{"compound": "underdense amorphous InGaZnO4 of density 4.75 g/cm³", "system": "O atom (bonded to 3 In and 1 Zn; 2.86 Å from the defect) at an O vacancy holding one H (charge -1; as H on metal; the missing O was bonded to 2 In and 1 Ga; nearest metals Ga at 1.7 Å, In at 2.6 Å, Ga at 3.2 Å, Zn at 3.3 Å and In at 3.5 Å)", "method": "r2SCAN", "remark": "such values missed their lab check; a learned potential made the glass; it may ionize in a larger cell; metals trap two of the electrons, and in HSE06 such forms are almost never as stable as charge +1", "quadrupole coupling C_Q of ¹⁷O [MHz]": 2.35, "field-gradient asymmetry η": 0.81}
{"compound": "amorphous In-Ga-Zn oxide (In:Ga:Zn = 1:3:2)", "system": "O atom (bonded to 2 Ga and 1 Zn at 1.84 to 1.93 Å), defect-free, quenched sample 4", "method": "LAK on r2SCAN geometries", "remark": "such values missed their lab check; a learned potential made the glass", "quadrupole coupling C_Q of ¹⁷O [MHz]": 4.47}
{"compound": "amorphous indium gallium zinc oxide with an atomic ratio of In:Ga:Zn = 2:3:1", "system": "O atom (bonded to 2 In and 1 Ga at 1.96 to 2.09 Å), defect-free, quenched sample 2", "method": "r2SCAN with semicore states", "remark": "such values missed their lab check; a learned potential made the glass", "quadrupole coupling C_Q of ¹⁷O [MHz]": 4.98}
{"compound": "a-In-Zn-O (cation ratio In:Zn = 1:5)", "system": "O atom (bonded to 1 In and 3 Zn; 3.27 Å from the defect) at an O vacancy (charge 0; the missing O was bonded to 4 Zn; nearest metals Zn at 1.5 Å, Zn at 1.8 Å, Zn at 2.0 Å, Zn at 2.4 Å and Zn at 3.2 Å)", "method": "r2SCAN", "remark": "such values missed their lab check; a learned potential made the glass", "quadrupole coupling C_Q of ¹⁷O [MHz]": -1.91, "field-gradient asymmetry η": 0.78}
{"compound": "amorphous indium gallium zinc oxide with an atomic ratio of In:Ga:Zn = 4:2:3", "system": "O atom (bonded to 3 In at 2.07 to 2.17 Å), defect-free, quenched sample 5", "method": "HSE06 on r2SCAN geometries", "remark": "such values missed their lab check; a learned potential made the glass", "quadrupole coupling C_Q of ¹⁷O [MHz]": 4.65}
{"compound": "a-In-Ga-O (cation ratio In:Ga = 1:1)", "system": "O atom (bonded to 4 In; 3.26 Å from the defect) at interstitial H (charge +1; as a hydroxyl; nearest metals Ga at 2.4 Å, In at 2.7 Å, Ga at 2.8 Å, In at 2.9 Å and In at 3.1 Å)", "method": "r2SCAN", "remark": "such values missed their lab check; a learned potential made the glass; includes a lasting rearrangement of the glass", "quadrupole coupling C_Q of ¹⁷O [MHz]": 1.51, "field-gradient asymmetry η": 0.65}
{"compound": "amorphous indium gallium zinc oxide with an atomic ratio of In:Ga:Zn = 3:1:2", "system": "O atom (bonded to 1 In and 3 Zn; 3.68 Å from the defect) at interstitial H (charge -1; as H on metal; nearest metals Zn at 1.7 Å, In at 1.9 Å, In at 2.8 Å, Zn at 3.0 Å and Zn at 3.2 Å)", "method": "LAK on r2SCAN geometries", "remark": "such values missed their lab check; a learned potential made the glass; usually not the lowest form at this charge; includes a lasting rearrangement of the glass; the sign means little, as η is near 1", "quadrupole coupling C_Q of ¹⁷O [MHz]": 3.08}
{"compound": "a-In-Zn-O (cation ratio In:Zn = 1:1)", "system": "O atom (bonded to 2 In and 2 Zn; 3.70 Å from the defect) at interstitial H (charge +1; as a hydroxyl; nearest metals Zn at 2.4 Å, In at 2.5 Å, Zn at 2.6 Å, In at 2.7 Å and Zn at 2.7 Å)", "method": "HSE06 on r2SCAN geometries", "remark": "such values missed their lab check; a learned potential made the glass; includes a lasting rearrangement of the glass", "quadrupole coupling C_Q of ¹⁷O [MHz]": -1.68}
{"compound": "amorphous indium gallium zinc oxide with an atomic ratio of In:Ga:Zn = 5:1:6", "system": "O atom (bonded to 2 In and 1 Zn at 1.93 to 2.13 Å), defect-free, quenched sample 4", "method": "HSE06 on r2SCAN geometries", "remark": "such values missed their lab check; a learned potential made the glass", "quadrupole coupling C_Q of ¹⁷O [MHz]": 4.57}
{"compound": "amorphous In-Zn oxide (In:Zn = 1:3)", "system": "O atom (bonded to 1 In and 3 Zn; 2.62 Å from the defect) at an O vacancy (charge +2; the missing O was bonded to 2 In and 2 Zn; nearest metals In at 2.1 Å, Zn at 2.6 Å, Zn at 2.6 Å, In at 2.7 Å and Zn at 3.2 Å)", "method": "r2SCAN", "remark": "such values missed their lab check; a learned potential made the glass; includes a lasting rearrangement of the glass", "quadrupole coupling C_Q of ¹⁷O [MHz]": 2.61, "field-gradient asymmetry η": 0.12}
{"compound": "amorphous indium gallium zinc oxide with an atomic ratio of In:Ga:Zn = 4:1:1", "system": "O atom (bonded to 4 In; 2.91 Å from the defect) at interstitial H (charge -1; as a hydroxyl; nearest metals Zn at 2.2 Å, In at 2.4 Å, In at 2.6 Å, Ga at 2.7 Å and Zn at 3.2 Å)", "method": "r2SCAN", "remark": "such values missed their lab check; a learned potential made the glass; the structure isn't a minimum in HSE06; metals trap two of the electrons, and in HSE06 such forms are almost never as stable as charge +1; includes a lasting rearrangement of the glass", "quadrupole coupling C_Q of ¹⁷O [MHz]": -2.15, "field-gradient asymmetry η": 0.39}
{"compound": "non-crystalline In2O3", "system": "O atom (bonded to 3 In; to 4 In without the defect; 3.72 Å from the defect) at an O vacancy (charge +2; the missing O was bonded to 4 In; nearest metals In at 2.5 Å, In at 2.6 Å, In at 2.6 Å, In at 2.8 Å and In at 3.3 Å)", "method": "LAK on r2SCAN geometries", "remark": "such values missed their lab check; a learned potential made the glass", "quadrupole coupling C_Q of ¹⁷O [MHz]": 4.70}
{"compound": "a-In-Zn-O (cation ratio In:Zn = 2:1)", "system": "O atom (bonded to 2 In and 2 Zn; 3.41 Å from the defect) at an O vacancy (charge +2; the missing O was bonded to 1 In and 3 Zn; nearest metals Zn at 2.0 Å, Zn at 2.0 Å, Zn at 2.3 Å, In at 2.7 Å and In at 3.3 Å)", "method": "HSE06 on r2SCAN geometries", "remark": "such values missed their lab check; a learned potential made the glass", "quadrupole coupling C_Q of ¹⁷O [MHz]": -0.94}
{"compound": "a-In-Zn-O (cation ratio In:Zn = 1:2)", "system": "O atom (bonded to 3 In and 1 Zn; 3.13 Å from the defect) at an O vacancy holding two H (charge 0; as two H on metals; the missing O was bonded to 2 In and 2 Zn; nearest metals Zn at 1.9 Å, In at 2.1 Å, In at 2.2 Å, Zn at 3.0 Å and Zn at 3.3 Å)", "method": "r2SCAN", "remark": "such values missed their lab check; a learned potential made the glass", "quadrupole coupling C_Q of ¹⁷O [MHz]": 2.23, "field-gradient asymmetry η": 0.39}
{"compound": "amorphous indium gallium zinc oxide with an atomic ratio of In:Ga:Zn = 3:1:1", "system": "O atom (bonded to 2 In and 1 Ga at 1.83 to 2.10 Å), defect-free, quenched sample 3", "method": "r2SCAN", "remark": "such values missed their lab check; a learned potential made the glass", "quadrupole coupling C_Q of ¹⁷O [MHz]": 4.06, "field-gradient asymmetry η": 0.54}
{"compound": "a-In-Ga-O (cation ratio In:Ga = 2:1)", "system": "O atom (bonded to 3 In and 1 Ga; 3.76 Å from the defect) at an O vacancy (charge +2; the missing O was bonded to 1 In and 2 Ga; nearest metals Ga at 2.1 Å, In at 2.4 Å, Ga at 2.6 Å, In at 3.3 Å and In at 3.3 Å)", "method": "LAK on r2SCAN geometries", "remark": "such values missed their lab check; a learned potential made the glass", "quadrupole coupling C_Q of ¹⁷O [MHz]": -1.79}
{"compound": "amorphous indium gallium zinc oxide with an atomic ratio of In:Ga:Zn = 1:2:1", "system": "O atom (bonded to 2 In and 1 Ga at 1.83 to 2.20 Å), defect-free, quenched sample 3", "method": "r2SCAN", "remark": "such values missed their lab check; a learned potential made the glass", "quadrupole coupling C_Q of ¹⁷O [MHz]": 4.24, "field-gradient asymmetry η": 0.62}
{"compound": "amorphous indium gallium zinc oxide with an atomic ratio of In:Ga:Zn = 1:3:6", "system": "O atom (bonded to 4 Zn; 2.87 Å from the defect) at interstitial H (charge +1; as a hydroxyl; nearest metals Zn at 2.4 Å, Zn at 2.5 Å, Zn at 2.6 Å, Zn at 2.8 Å and Zn at 2.9 Å)", "method": "LAK on r2SCAN geometries", "remark": "such values missed their lab check; a learned potential made the glass; includes a lasting rearrangement of the glass", "quadrupole coupling C_Q of ¹⁷O [MHz]": 1.48}
{"compound": "amorphous Ga-Zn oxide (Ga:Zn = 2:1)", "system": "O atom (bonded to 3 Ga; 2.67 Å from the defect) at an O vacancy holding one H (charge -1; as H on metal; the missing O was bonded to 2 Ga and 2 Zn; nearest metals Ga at 1.1 Å, Ga at 1.7 Å, Zn at 2.5 Å, Ga at 3.2 Å and Zn at 3.4 Å)", "method": "HSE06 on r2SCAN geometries", "remark": "such values missed their lab check; a learned potential made the glass; metals trap two of the electrons, and in HSE06 such forms are almost never as stable as charge +1; includes a lasting rearrangement of the glass", "quadrupole coupling C_Q of ¹⁷O [MHz]": 6.35}
{"compound": "a-In-Ga-O (cation ratio In:Ga = 1:5)", "system": "O atom (bonded to 3 Ga; 3.72 Å from the defect) at interstitial H (charge +1; as a hydroxyl; nearest metals Ga at 2.4 Å, Ga at 2.5 Å, In at 2.5 Å, Ga at 2.8 Å and Ga at 2.9 Å)", "method": "HSE06 on r2SCAN geometries", "remark": "such values missed their lab check; a learned potential made the glass", "quadrupole coupling C_Q of ¹⁷O [MHz]": 7.26}
{"compound": "amorphous indium gallium zinc oxide with an atomic ratio of In:Ga:Zn = 1:1:4", "system": "O atom (bonded to 4 Zn; 3.41 Å from the defect) at an O vacancy (charge 0; the missing O was bonded to 4 Zn; nearest metals Zn at 1.5 Å, Zn at 1.8 Å, Zn at 1.9 Å, Zn at 2.8 Å and Zn at 3.3 Å)", "method": "HSE06 on r2SCAN geometries", "remark": "such values missed their lab check; a learned potential made the glass", "quadrupole coupling C_Q of ¹⁷O [MHz]": -2.78}
{"compound": "amorphous indium gallium zinc oxide with an atomic ratio of In:Ga:Zn = 3:2:1", "system": "O atom (bonded to 2 In and 1 Ga; 2.00 Å from the defect) at interstitial H (charge +1; as a hydroxyl; nearest metals In at 2.6 Å, Ga at 2.6 Å, In at 2.8 Å, In at 3.1 Å and In at 3.1 Å)", "method": "LAK on r2SCAN geometries", "remark": "such values missed their lab check; a learned potential made the glass; includes a lasting rearrangement of the glass", "quadrupole coupling C_Q of ¹⁷O [MHz]": 4.38}
{"compound": "a-In-Zn-O (cation ratio In:Zn = 5:1)", "system": "O atom (bonded to 4 In; to 5 In without the defect; 3.57 Å from the defect) at an O vacancy (charge 0; the missing O was bonded to 3 In and 1 Zn; nearest metals In at 1.8 Å, Zn at 2.4 Å, In at 2.6 Å, In at 2.7 Å and In at 3.0 Å)", "method": "HSE06 on r2SCAN geometries", "remark": "such values missed their lab check; a learned potential made the glass; it may ionize in a larger cell", "quadrupole coupling C_Q of ¹⁷O [MHz]": -1.82}
{"compound": "a-Ga-Zn-O (cation ratio Ga:Zn = 1:1)", "system": "O atom (bonded to 1 Ga and 2 Zn at 1.83 to 1.95 Å), defect-free, quenched sample 2", "method": "HSE06 on r2SCAN geometries", "remark": "such values missed their lab check; a learned potential made the glass", "quadrupole coupling C_Q of ¹⁷O [MHz]": 3.80}